ZrMo2O8 (space group Pmn21)
functional: r2SCAN
shear modulus: 26 GPa
Young's modulus: 68 GPa